First-principles data

* MgCdZn3Te5(010) surface [Cm, #8], 4.4 Å film: HSE06 ionisation energy 6.01 eV
* Ba3MgGe2 [Ibam], (010) surface, 7.7 Å film: LDA electron affinity (EA) 0.90 eV
* CaMg2V2O8 [R3m, #160]: PBEsol absorption edge at α = 10 μm⁻¹ 3.495 eV, spectral reflectance at 589 nm 16.34 %, index of refraction n for 589 nm light 2.357, imaginary refractive index (589 nm) 0.000, index of refraction n for 193 nm light 2.053, imaginary refractive index (193 nm) 1.038
* Sn2SbAsSTe4 [C2/m, #12]: PBEsol0 calculated bandgap energy 0.54 eV
* MoRu2Ni2 [I4mm], Pb substituting for Mo, 1 in 5: BLYP D(E) averaged from about 0.4 eV below to about 0.4 eV above EF 1.281 states/eV per atom
* CoPdNi(100) surface [C2/m, #12], 15.9 Å film: HSE06 D(E) averaged from about 0.2 eV below to about 0.2 eV above EF 0.303 states/eV per atom, spin polarisation near the Fermi level -28.22 %, maximum spin magnetic moment on a single atom 2.266 Bohr magnetons
* NpOS [P4/nmm], neutral O vacancy, 24-atom cell: HSE06 M_tot per cell 25.99 Bohr magnetons, maximum spin magnetic moment on a single atom 2.770 Bohr magnetons
* Sc3Au2Cu [P-3m1, #164]: TM D(E) averaged from about 0.4 eV below to about 0.4 eV above EF 0.805 states/eV per atom